Simulation summary

amorphous In2O3, O atom (bonded to 3 In; 3.42 Å from the defect) at interstitial H (charge +1; as a hydroxyl; nearest metals In at 2.5 Å, In at 2.6 Å, In at 2.7 Å, In at 2.8 Å and In at 3.0 Å) / r2SCAN (remark: such values missed their lab check; a learned potential made the glass) / ¹⁷O quadrupolar coupling constant C_Q: 5.59 MHz / electric field gradient asymmetry parameter: 0.64
bare Mo(110) slab, (diethylamino)trimethylsilane adsorbed, 10 Pa gas pressure, 1.12 nm² cell / transition-state theory on r²SCAN+rVV10 / log10 of the fractional coverage of physisorbed or chemisorbed intact molecules in equilibrium with the gas at 250 °C, not counting reactions: -3.6
gas-phase dissociative ionization e⁻ + GeMe(NH2)3 → GeMe(NH2)2 + NH2⁺ + 2 e⁻ / r²SCAN-D4//ωB97X-D3(BJ) (remark: not checked against measurements) / 0 K thermochemical limit for the reaction: 14.54 eV
alpha-quartz SiO2 in P3221, interstitial Fe, charge +2, spin 2, about C1 symmetry, nucleus: O with 2 Si at 1.67 Å and 1 Fe at 2.01 Å, 2.01 Å from the atom with the most spin, mean of 2 alike / DD-PBE0 on HSE06 geometries / isotropic ¹⁷O HFCC: -6.68 MHz / ¹⁷O dipolar hyperfine coupling T (A∥ = a_iso + 2T): -1.49 MHz / nuclear quadrupole coupling constant of ¹⁷O: -4.77 MHz / net spin within the atom's Voronoi cell: 0.047 electrons
4H-carborundum, Mn substitutional on Si (Mn_Si), 4H polytype, charge -1, spin 2, on the quasi-cubic site of Si, about Cs symmetry, nucleus: Mn with 4 C at 2.01 to 2.04 Å, part of the defect and with the most spin / PBEsol on HSE06 geometries / net spin within the atom's Voronoi cell: 3.369 electrons
K single atom on freestanding graphene with a one-hexagon pore whose 6 edge atoms are singly passivated by F / RPBE on r²SCAN+rVV10 geometries (remark: not checked against measurements) / through-plane migration barrier across the sheet from the landing site: 1.96 eV
a-HfO2 slab with 6.7 surface OH per nm², reaction O-H* + Hf(OtBu)4 → O-Hf(OtBu)3* + tBuOH (Hf(OtBu)4 = tetrakis(tert-butoxo)hafnium) at a full inhibitor layer of butanethiol (bound by BuSH + OH* → C4H9S* + H2O; 3.3 per nm²), 10 Pa gas pressure, 1.19 nm² cell / transition-state theory on optB88-vdW//r²SCAN+rVV10 (remark: not checked against measurements; a surface atom is drawn up, over an unknown barrier; an unconfirmed saddle; crowded by its periodic images; one patch of a glass that a learned potential made; with estimated vibrations) / Arrhenius parameter Ea for the rate constant from the adsorbed state at 250 °C: 1.59 eV / lg(k/s⁻¹) for the reaction starting from the adsorbed state, 250 °C: -5.7
pentatungsten trisilicide in I4/mcm, no. 140, Cl substitutional on Si (Cl_Si), Si(8h) / LAK + defect scattering theory (remark: not checked against measurements; spin-orbit coupling would change it) / Tr(Δρ0)/(3c) (c → 0): 38.9 μΩ cm per at.%